We ran r2SCAN meta-GGA on Ag8Se [Cmmm, #65] and found that its density is 9.29 g cm⁻³, its ΔE vs. competing phases is 32 meV atom⁻¹, its cohesion energy is 2.84 eV/atom and its DOS at EF is 0.22 per eV per atom.
We ran r2SCAN meta-GGA on CdPd12Mn3 [P4/mmm, #123] and found that its density is 10.68 g cm⁻³, its ΔE vs. competing phases is 7 meV atom⁻¹, its cohesion energy is 4.09 eV/atom and its DOS at EF is 0.82 per eV per atom.
When hexagonal InNi3 is calculated with r2SCAN meta-GGA, the density is 9.52 g cm⁻³, the ΔE vs. competing phases is 51 meV atom⁻¹ and the DOS at EF is 0.65 per eV per atom.
When CdZnTe2 [I-42d] is calculated with r2SCAN meta-GGA, the density is 5.67 g cm⁻³, the ΔE vs. competing phases is 5 meV atom⁻¹ and the cohesion energy is 2.33 eV/atom.